Simulation summary

When tetragonal CsNaAu (space group I4/mmm, #139) is calculated with r²SCAN, the Cs 5p orbital occupancy per atom is 6.0, the Cs 5p-band center vs. E<sub>F</sub> (occupied states) is -10.81 eV, the Au 5d orbital occupancy per atom is 9.9 and the Au 5d-band center vs. E<sub>F</sub> (occupied states) is -4.07 eV. We ran r²SCAN on monoclinic Sc<sub>2</sub>Hf<sub>2</sub>Zr<sub>3</sub> (space group C2/m, #12) and found that its real part of the dielectric constant at a wavelength of 633 nm is 0.24 and its ε″(633 nm) is 21. When hexagonal TiNb<sub>3</sub>Te<sub>6</sub> (space group P6<sub>3</sub>22, #182) is calculated with r2SCAN+rVV10, the V/N is 25.2 Å3/atom. We ran r²SCAN on trigonal KIr<sub>2</sub>O<sub>6</sub> (space group P-31m, #162) and found that its shortest Ir–O bond length is 1.93 Å and its shortest K–O bond length is 2.75 Å. We ran r2SCAN+rVV10 on monoclinic Ba<sub>8</sub>NiAg<sub>2</sub> (space group C2/m, #12) and found that its Fermi-level DOS projected onto Ba 5d orbitals (per eV per Ba atom) is 0.71, its Fermi-level DOS projected onto Ni 3d orbitals (per eV per Ni atom) is 0.15 and its Fermi-level DOS projected onto Ag 4d orbitals (per eV per Ag atom) is 0.018. When Fe7Sb10O18Br8 (space group P-1) is calculated with r2SCAN+U+rVV10, the heat of formation is -1.36 eV/atom. We ran r2SCAN+rVV10 on triclinic C<sub>13</sub>H<sub>12</sub>FNO<sub>4</sub> (space group P-1, #2) and found that its hole effective mass at 17° from the a axis is 2.6 mₑ and its m<sub>h</sub>* (6° from c) is 5.5 mₑ. We ran r2SCAN+rVV10 on monoclinic C<sub>12</sub>H<sub>8</sub>CoN<sub>4</sub>O<sub>2</sub> (space group P2<sub>1</sub>/c, #14) and found that its modulus of the oxygen nuclear quadrupole coupling e²Qq/h is 6.88 MHz and its highest zero-field quadrupole resonance frequency of the O nuclei is 1.83 MHz. We ran r2SCAN+rVV10 on monoclinic KNaZnTe<sub>2</sub> (space group C2/c, #15) and found that its shortest Zn–Te bond length is 2.65 Å, its shortest Na–Te bond length is 3.00 Å and its shortest K–Te bond length is 3.47 Å. When orthorhombic Li<sub>2</sub>CaNb<sub>2</sub>O<sub>7</sub> (space group Imm2, #44) is calculated with r²SCAN, the a-axis hole effective mass is 1.1 mₑ, the c-axis hole mass m<sub>h</sub>,c is 4.7 mₑ and the m<sub>h</sub>* along b is 17 mₑ. When orthorhombic Ca<sub>2</sub>SiTe<sub>4</sub> (space group Pnma, #62) is calculated with r2SCAN+rVV10, the V/N is 35.1 Å3/atom. We ran r2SCAN+rVV10 on monoclinic C<sub>16</sub>H<sub>12</sub>N<sub>2</sub>O<sub>2</sub> (space group P2<sub>1</sub>/c, #14) and found that its m<sub>e</sub>*[010] is 5.4 mₑ and its electron effective mass m<sub>e</sub>* along the a direction is 7.3 mₑ.